Computed values

ordered AlSb0.125As0.875 (F-43m), Co interstitial, ordered alloy by DFT-r2SCAN (remark: a lower state may be missing) -> unpaired electron count at charge +1 2, Co site-projected magnetic moment inside the PAW augmentation sphere, defect charge +1 1.80 μB
ZnTe (zinc telluride), Mn interstitial by r2SCAN+rVV10 (remark: a lower state may be missing) -> unpaired electron count at charge +2 5, Mn site-projected magnetic moment inside the PAW augmentation sphere, defect charge +2 4.35 μB
rutile germanium dioxide (P42/mnm), Fe replacing Ge by DFT-r2SCAN -> unpaired electron count at charge +1 3, unpaired electron count at charge 0 2, unpaired electron count at charge -1 5, Fe site-projected magnetic moment inside the PAW augmentation sphere, defect charge +1 2.48 μB, Fe site-projected magnetic moment inside the PAW augmentation sphere, defect charge 0 1.74 μB, Fe site-projected magnetic moment inside the PAW augmentation sphere, defect charge -1 4.16 μB
ordered Mg0.5Zn0.5Se (P-4m2), Rh replacing Zn, ordered alloy by r2SCAN+rVV10 (remark: the spin is unsure) -> unpaired electron count at charge +2 1, unpaired electron count at charge +1 2, unpaired electron count at charge 0 3, unpaired electron count at charge -1 2, Rh site-projected magnetic moment inside the PAW augmentation sphere, defect charge +2 0.51 μB, Rh site-projected magnetic moment inside the PAW augmentation sphere, defect charge +1 1.17 μB
ordered In0.5Al0.5P (P-4m2), B interstitial by DFT-r2SCAN (remark: the spin is unsure; a lower state may be missing) -> unpaired electron count at charge +3 0.0, unpaired electron count at charge +1 0.0, unpaired electron count at charge 0 1, unpaired electron count at charge -1 0.0, unpaired electron count at charge -2 1, B site-projected magnetic moment inside the PAW augmentation sphere, defect charge 0 0.27 μB
ordered GeSe0.25S0.75 (P-1), In replacing Ge, chemically ordered alloy, 2i site, 3 S neighbors, mean bond length 2.44 Å by r2SCAN+rVV10 -> unpaired electron count at charge 0 1, unpaired electron count at charge -1 0.0, In site-projected magnetic moment inside the PAW augmentation sphere, defect charge 0 0.21 μB
CuAu-ordered Ga0.5Al0.5As, Re replacing Ga, ordered alloy by DFT-r2SCAN (remark: the spin is unsure) -> unpaired electron count at charge +2 2, unpaired electron count at charge +1 1, unpaired electron count at charge 0 0.0, unpaired electron count at charge -1 1, Re site-projected magnetic moment inside the PAW augmentation sphere, defect charge +2 1.49 μB, Re site-projected magnetic moment inside the PAW augmentation sphere, defect charge +1 0.78 μB
ordered Sc0.125Al0.875N (Cm), Ar interstitial, ordered alloy by DFT-r2SCAN (remark: the spin is unsure; a lower state may be missing; the guest may have taken a host atom's site) -> unpaired electron count at charge +3 1, unpaired electron count at charge +2 0.0, Ar site-projected magnetic moment inside the PAW augmentation sphere, defect charge +3 0.00 μB
cristobalite-like germanium diselenide (I-42d), Pt interstitial by r2SCAN+rVV10 (remark: the spin is unsure; a lower state may be missing) -> unpaired electron count at charge +2 0.0, unpaired electron count at charge +1 1, unpaired electron count at charge 0 0.0, unpaired electron count at charge -2 0.0, Pt site-projected magnetic moment inside the PAW augmentation sphere, defect charge +1 0.47 μB
zincblende aluminum phosphide (F-43m), Pb replacing Al by DFT-r2SCAN -> unpaired electron count at charge +1 0.0, unpaired electron count at charge 0 1
trigonal lithium niobate, Mo interstitial by DFT-r2SCAN (remark: the spin is unsure; a lower state may be missing; the guest may have taken a host atom's site) -> unpaired electron count at charge +2 2
ZnSe (zinc selenide), Pd replacing Zn by DFT-r2SCAN (remark: the spin is unsure) -> unpaired electron count at charge 0 2, unpaired electron count at charge -1 1, Pd site-projected magnetic moment inside the PAW augmentation sphere, defect charge 0 0.90 μB, Pd site-projected magnetic moment inside the PAW augmentation sphere, defect charge -1 0.58 μB
LiNbO3-type lithium tantalate, Pd replacing Ta by DFT-r2SCAN (remark: the spin is unsure) -> unpaired electron count at charge +2 3, unpaired electron count at charge +1 2, unpaired electron count at charge 0 1, unpaired electron count at charge -1 0.0, unpaired electron count at charge -2 1, unpaired electron count at charge -3 2
HfZrO4 (Cmmm), In on Hf's site by DFT-r2SCAN -> unpaired electron count at charge +1 0.0
zircon-type ZrSiO4, Re replacing Zr by DFT-r2SCAN (remark: the spin is unsure) -> unpaired electron count at charge +3 0.0, unpaired electron count at charge +2 1, unpaired electron count at charge +1 2, unpaired electron count at charge 0 3, unpaired electron count at charge -1 2, unpaired electron count at charge -2 1
Al7BN8 (Cm), Ir replacing Al, ordered alloy, Wyckoff position 4b, coordinated by 4 N at an average distance of 1.90 Å by DFT-r2SCAN (remark: the spin is unsure) -> unpaired electron count at charge +3 1, unpaired electron count at charge +2 0.0, unpaired electron count at charge +1 1, unpaired electron count at charge -1 1, unpaired electron count at charge -2 0.0, unpaired electron count at charge -3 1